Simulation summary

With DFT-LDA, we obtain for a neutral Se vacancy (Vac_{Se}) (site 2 of 3) in Hf₂S₃Se₃V (No. 1) (36-atom simulation cell) a density of states within about 0.4 eV of the Fermi energy of 0.384 states/eV per atom, a spin polarization P close to the Fermi level of 60.35 %, a total magnetization of the cell of 5.962 μ_B and a maximum local spin moment of 1.510 μ_B.
With r²SCAN, we obtain for Sc substituting for Co (Sc_{Co}) in Co₂Si₂Zr (No. 139) (1-in-10 replacement) a density of states within about 0.4 eV of the Fermi energy of 0.505 states/eV per atom.
Calculations on Ti4Rh2Pt2CuAg3Al4 (I-42m) with r2SCAN+SOC yield a density of states within about 0.4 eV of the Fermi energy of 0.548 states/eV per atom and a mixing enthalpy with respect to P4̄m2 Ti₂RhPtCu₂Al₂ and P4̄m2 Ti₂RhPtAg₂Al₂ of 4.703 meV per atom.
Calculations on Zr substituting for Y (Zr_{Y}) (next to 4 P) in AsP₂Y₄ (No. 11) (1-in-16 replacement) with GGA-PBEsol yield a density of states within about 0.4 eV of the Fermi energy of 0.580 states/eV per atom.
With r2SCAN+rVV10, we obtain for Al₆CoNi₃Ru₂ (No. 156) a density of states within about 0.4 eV of the Fermi energy of 0.459 states/eV per atom.
Calculations on a neutral Sc vacancy (V_{Sc}) in Pt₂Sc₃Sn₃ (No. 157) (24-atom simulation cell) with HSE yield a density of states within about 0.4 eV of the Fermi energy of 0.359 states/eV per atom.
Calculations on NiAg2Al4 (I4mm) with r²SCAN yield a density of states within about 0.4 eV of the Fermi energy of 0.367 states/eV per atom.
Calculations on Ti4Rh8Ni3Pd (I4/mmm) with GGA-PBEsol yield a density of states within about 0.4 eV of the Fermi energy of 0.893 states/eV per atom and a mixing enthalpy with respect to P4/mmm TiRh₂Ni and P4/mmm TiRh₂Pd of 3.520 meV per atom.
With AM05, we obtain for CoMn₂Mo₂V (No. 12) a density of states within about 0.4 eV of the Fermi energy of 1.241 states/eV per atom and a mixing enthalpy with respect to R3̄m Mo₂Mn₃Co and R3̄m Mo₂V₃Co of -34.12 meV per atom.
With SG4, we obtain for Al₃CoCu₂LiScZr (No. 6) a density of states within about 0.4 eV of the Fermi energy of 0.719 states/eV per atom.
With PBEsol+U, we obtain for spinel MgO₄Ti₂ a density of states within about 0.4 eV of the Fermi energy of 0.561 states/eV per atom.
With r²SCAN, we obtain for Sb substituting for Bi (Sb_{Bi}) in BiGeLa₄Te₂ (No. 10) (1-in-4 replacement) a density of states within about 0.4 eV of the Fermi energy of 0.334 states/eV per atom.
With HSE, we obtain for a neutral Cu vacancy (V_{Cu}) (next to 10 Cu and 2 Rh) in Cu₇Rh (No. 225) (32-atom simulation cell) a density of states within about 0.4 eV of the Fermi energy of 0.316 states/eV per atom.
With r²SCAN, we obtain for a neutral Ni vacancy (V_{Ni}) in CoFeNi₂ (No. 123) (32-atom simulation cell) a density of states within about 0.4 eV of the Fermi energy of 0.600 states/eV per atom, a spin polarization P close to the Fermi level of -53.73 %, a total magnetization of the cell of 47.81 μ_B and a maximum local spin moment of 3.074 μ_B.
With HSE, we obtain for a neutral Sn-on-Ge antisite (Sn_{Ge}) (next to 3 Ge and 1 Sn) in ordered Sn₀.₄Ge₀.₆ (No. 80) (30-atom simulation cell) a density of states within about 0.4 eV of the Fermi energy of 0.026 states/eV per atom.
Calculations on Au substituting for Pd (9-fold site) in CaPd4Ga6 (P-6m2) (1 in 12) with rev-vdW-DF2 yield a density of states within about 0.4 eV of the Fermi energy of 0.350 states/eV per atom.
With HSE, we obtain for MgTaPd6 (P4/mmm) a density of states within about 0.4 eV of the Fermi energy of 0.269 states/eV per atom.
Calculations on a neutral Ru vacancy (V_{Ru}) in Ru₂Ta₃W (No. 123) (24-atom simulation cell) with r²SCAN yield a density of states within about 0.4 eV of the Fermi energy of 0.575 states/eV per atom.
Calculations on CoNi₃Pd₃ (No. 44) with HSE (remark: doubtful: the cells may be in different spin or electronic states, so their differences needn't come from the stated change) yield a density of states within about 0.4 eV of the Fermi energy of 0.349 states/eV per atom and a spin polarization P close to the Fermi level of -41.47 %.
Calculations on Ba₂O₆RuTi (No. 123) with HSE (remark: doubtful: the run may have ended in a false, metastable or unconverged electronic or spin state) yield a density of states within about 0.4 eV of the Fermi energy of 0.095 states/eV per atom and a spin polarization P close to the Fermi level of -98.10 %.
With HSE, we obtain for GaRu₂Sc₃ (No. 123) a density of states within about 0.4 eV of the Fermi energy of 0.369 states/eV per atom, a VRH shear modulus G of 68.82 GPa, an aggregate Young's modulus Y (VRH) of 174.6 GPa, a C11 of 235.0 GPa, a C12 of 69.81 GPa and a C13 of 84.44 GPa.
Calculations on Rh substituting for Mn (Rh_{Mn}) in manganese monoboride (MnB) (No. 63) (1-in-12 replacement) with r²SCAN yield a density of states within about 0.4 eV of the Fermi energy of 0.377 states/eV per atom, a spin polarization P close to the Fermi level of 0.51 %, a total magnetization of the cell of 24.75 μ_B and a maximum local spin moment of 2.409 μ_B.
Calculations on W substituting for vanadium (W_{V}) in GeSiTi₂V₂ (No. 99) (1-in-8 replacement) with rev-vdW-DF2 yield a density of states within about 0.4 eV of the Fermi energy of 0.584 states/eV per atom.
With r2SCAN-L, we obtain for Au substituting for Ag (Au_{Ag}) (next to 10 Ag) in Ag₅Sc (No. 123) (1-in-20 replacement) a density of states within about 0.4 eV of the Fermi energy of 0.447 states/eV per atom.
Calculations on Mg substituting for Ni in ZrNi2Si2 (I4/mmm) (1 in 10) with SOGGA yield a density of states within about 0.4 eV of the Fermi energy of 0.495 states/eV per atom.
With OFR2, we obtain for Ag substituting for Pt in Mg4IrPtAl2 (P-6m2) (1 in 4) a density of states within about 0.4 eV of the Fermi energy of 0.404 states/eV per atom.
Calculations on Na substituting for Ag (Na_{Ag}) in AgTi₂ (No. 139) (1-in-9 replacement) with HSE yield a density of states within about 0.4 eV of the Fermi energy of 0.501 states/eV per atom.
Calculations on Cu₂Mg₃Y₂ (No. 65) with rMS-RPBEl yield a density of states within about 0.4 eV of the Fermi energy of 0.690 states/eV per atom.
Calculations on Nb substituting for Ti (Nb_{Ti}) in L12 Co₃Ti (1-in-8 replacement) with r²SCAN (remark: doubtful) yield a density of states within about 0.4 eV of the Fermi energy of 0.759 states/eV per atom, a spin polarization P close to the Fermi level of -86.68 %, a total magnetization of the cell of 22.1 μ_B and a maximum local spin moment of 1.337 μ_B.
With HSE12s, we obtain for Pt substituting for Cu (Pt_{Cu}) (site 3 of 3) in Cu₂NiZn₃ (No. 164) (1-in-12 replacement) a density of states within about 0.4 eV of the Fermi energy of 0.268 states/eV per atom.
With HSE, we obtain for Ag₃Au₈In₂ (No. 65) a density of states within about 0.4 eV of the Fermi energy of 0.272 states/eV per atom.
With OFR2, we obtain for NiAs-type titanium monosulphide a density of states within about 0.4 eV of the Fermi energy of 0.626 states/eV per atom.